DFT results

Calculations on the (001) surface of Ni3GeSi2 (Pmmn) (14.3 Å film) with PW91 yield a DOS near EF (about ±0.2 eV) of 0.242 states/eV per atom. With GGA-PBEsol, we obtain for a Ti2NbN3(1 1 0) slab (I4/mmm) (6.4 Å slab) a DOS near EF (about ±0.2 eV) of 0.467 states/eV per atom. Calculations on TaMoN2 (P-3m1) with LDA yield a DOS near EF (about ±0.2 eV) of 0.384 states/eV per atom and a Fermi velocity averaged over the Fermi surface of 6.291 10⁵ m/s. Calculations on an ordered In0.5Ga0.5P(11-20) slab (R-3m) (7.5 Å slab) with r²SCAN yield a DOS near EF (about ±0.2 eV) of 0.204 states/eV per atom. With r²SCAN, we obtain for VReSi4 (C2/m) a DOS near EF (about ±0.2 eV) of 0.133 states/eV per atom. Calculations on the (110) surface of NbNiSi (F-43m) (9.9 Å film) with GGA-PBEsol yield a DOS near EF (about ±0.2 eV) of 0.433 states/eV per atom. With GGA-PBEsol, we obtain for an ordered Ta0.2Nb0.8Ru(1 0 0) slab (C2/m) (13.2 Å slab) a DOS near EF (about ±0.2 eV) of 0.681 states/eV per atom. Calculations on LiPd2Sn (Fm-3m) with r²SCAN+rVV10 yield a DOS near EF (about ±0.2 eV) of 0.381 states/eV per atom and a Fermi velocity averaged over the Fermi surface of 9.093 10⁵ m/s.